Calculated properties

Sc2SeTe (R3m) was studied in TPSS, where its volume per atom equals 23.0 Å³/atom.
BiCaO6P (P312) was studied in PBEsol, where its second-order elastic constant C33 equals 124.0 GPa, its second-order elastic constant C44 equals 42.19 GPa, its ν_VRH equals 0.294, its speed of sound (longitudinal, polycrystalline) equals 5.681 km/s, its polycrystalline transverse sound velocity equals 3.069 km/s and its Debye temperature from elastic constants equals 441.4 K.
ordered Mg2Ta0.5Nb0.5N3 (Cm) (under 10 GPa) was studied in r²SCAN, where its largest Nb–ligand distance in the first coordination shell equals 2.140 Å and its relative volume change equals -12.23 %.
RhTi2 (I4/mmm) was studied in rev-vdW-DF2 (remark: without LO-TO splitting), where its highest Γ-point phonon frequency equals 338 cm^-1.
GeRuTi (P-62m) was studied in LDA (remark: doubtful: it includes the strain energy of another functional's geometry), where its formation energy equals -0.66 eV atom⁻¹.
Within r²SCAN, AgCuGa2S2Te2 (C2) is found to have a mean separation ⟨d⟩ between tellurium and its 4 closest neighbors of 2.660 Å and a mean separation ⟨d⟩ between sulfur and its 4 closest neighbors of 2.372 Å.
BaCa2LiSr (P4/mmm) (fixed BaSrCa2Cu cell) was studied in rMS-RPBEl, where its N(E) within ~0.2 eV of EF equals 1.294 states/eV per atom.
Within PBEsol, AsLi2S4Tl (I-42m) is found to have a min. optical phonon freq. at Γ (imag. as negative) of 49.63 cm^-1, a mean electronic dielectric constant ε∞ of 6.858 and a n∞ (orientational average) of 2.619.
Within r²SCAN, AuCd-type MoPt is found to have a volume per atom of 15.2 Å³/atom.
Within PBEsol, BaSSeSn (Pmm2) is found to have a harmonic average of the effective mass of holes over crystal directions of 0.144 m_e.
LuGa4AlP6 (P3m1) was studied in r2SCAN+SOC, where its volume per atom equals 21.6 Å³/atom.
OsO4 (I-42m) (at 8 GPa) was studied in DD-r2SCANH, where its calculated bandgap equals 5.22 eV.
NaRhS2 (P-3m1) (uniaxial strain ∥ [11-20]: +2%) was studied in r2SCAN+D3(BJ)-ATM, where its volume per atom equals 17.7 Å³/atom.
AgGa4Rh6Zn (I4/mmm) was studied in BEEF-vdW, where its N(E) within ~0.4 eV of EF equals 0.374 states/eV per atom and its mixing energy relative to Rh3ZnGa2 and Rh3AgGa2 in the P4/mmm structure equals 14.67 meV/atom.
CsMgAgS2 (Cmme) (-1.5% biaxial strain in the (010) plane) was studied in r2SCAN+D3(BJ)-ATM+SOC, where its volume per atom equals 26.5 Å³/atom.
Within SevenNet-0 (machine-learned potential), CHfN5Ti5 (P3m1) is found to have a second-order elastic constant C44 of 176.6 GPa, a ν_VRH of 0.296, a speed of sound (longitudinal, polycrystalline) of 8.139 km/s, a polycrystalline transverse sound velocity of 4.381 km/s and a Debye temperature from elastic constants of 674.6 K.
BaGa2Te4 (Cccm) was studied in r2SCAN+D4, where its formation energy equals -0.93 eV atom⁻¹.
Within HSE06, monoclinic MgO4W (-1% biaxial strain parallel to (001)) is found to have a min. optical phonon freq. at Γ (imag. as negative) of 99.67 cm^-1.
Within PET-MAD-S 1.6 (machine-learned potential), BiF4Fr2H2Na (I4/mmm) is found to have a Voigt–Reuss–Hill shear modulus of 25.13 GPa, a Young's modulus (Voigt–Reuss–Hill average) of 58.27 GPa, a second-order elastic constant C11 of 68.37 GPa, a second-order elastic constant C12 of 31.92 GPa, a second-order elastic constant C13 of -1.46 GPa and a second-order elastic constant C33 of 66.98 GPa.
Within PET-OMat-S (machine-learned potential), ordered ZnSe0.25S0.5Te0.25 (Cm) is found to have a min. optical phonon freq. at Γ (imag. as negative) of 44.45 cm^-1.
Within r2SCAN+SOC, Mo2Si8VW (P4/mmm) is found to have a formation energy of -0.41 eV atom⁻¹.
Within r²SCAN, β-NV2 (P-31m) is found to have a min. optical phonon freq. at Γ (imag. as negative) of 202.2 cm^-1.
Within HSE03, In4BSb5 (Imm2) (+0.5% biaxial strain in the (001) plane) is found to have a volume per atom of 31.3 Å³/atom.
Within r²SCAN, CuPtSn8 (C222) is found to have a volume per atom of 24.0 Å³/atom.
GaO6Y3 (R3) was studied in r²SCAN, where its Voigt–Reuss–Hill shear modulus equals 64.90 GPa, its Young's modulus (Voigt–Reuss–Hill average) equals 171.0 GPa, its ω_max(Γ) of the simulation cell equals 621.9 cm^-1, its mixing energy relative to Ga2O3 and Y2O3 in the R-3c structure equals 58.34 meV/atom, its ν_VRH equals 0.317 and its speed of sound (longitudinal, polycrystalline) equals 6.655 km/s.
Br6NbV (I4/mmm) was studied in HSE06, where its highest spin moment of any atom equals 2.685 μ_B.
Y2AgGe (Amm2) was studied in HSE06, where its N(E) within ~0.2 eV of EF equals 0.452 states/eV per atom, its Fermi-surface average of vF equals 3.490 10⁵ m/s, its Voigt–Reuss–Hill shear modulus equals 45.52 GPa, its Young's modulus (Voigt–Reuss–Hill average) equals 113.2 GPa, its ν_VRH equals 0.244 and its speed of sound (longitudinal, polycrystalline) equals 4.688 km/s.
Within PBEsol+DMFT, ordered Ti0.5Zr0.5WN2 (Amm2) (fixed TiNbW2N4 cell) is found to have a maximum long-time d-shell magnetic moment in the paramagnetic phase of 0.076 μ_B, a maximum instantaneous local moment of a d shell of 1.443 μ_B and a m*/m_band of 1.055.
Within PBEsol, Ca2MoCuN2 (Pmmm) (remark: doubtful: two programs disagree under PBEsol) is found to have a N(E) within ~0.2 eV of EF of 0.650 states/eV per atom and a highest spin moment of any atom of 0.760 μ_B.
Cu7Ag (Fm-3m) was studied in MACE-MPA-0 (machine-learned potential) (remark: without LO-TO splitting), where its highest Γ-point phonon frequency equals 244 cm^-1.
Within r²SCAN, Ge2HfO8Sn (Cm) is found to have a min. optical phonon freq. at Γ (imag. as negative) of 90.46 cm^-1.
Sb3SeTe2Y6 (C2/m) was studied in r²SCAN, where its formation energy equals -1.59 eV atom⁻¹.